DFT results

HSE06 on r²SCAN geometries predicts that an H atom (neighbours Ga at 1.57 Å (which has 3 O), Zn at 2.08 Å (4 O); nearest O at 2.43 and 2.77 Å) at an O vacancy holding one H (charge -1; as H on metal; the missing O was bonded to 2 In, 1 Ga and 1 Zn; nearest metals Zn at 2.1 Å, Ga at 2.2 Å, In at 2.6 Å, Ga at 3.2 Å and In at 3.2 Å) in amorphous InGaZnO4 of low density (4.75 g/cm³) (remark: such values missed their lab check, which had only other elements; a learned potential made the glass; it may ionize in a larger cell; metals trap two of the electrons, and in HSE06 such forms are almost never as stable as charge +1; includes a lasting rearrangement of the glass) has a ²H quadrupole coupling C_Q (eQV_zz/h) of 0.083 MHz and a quadrupolar asymmetry of 0.12.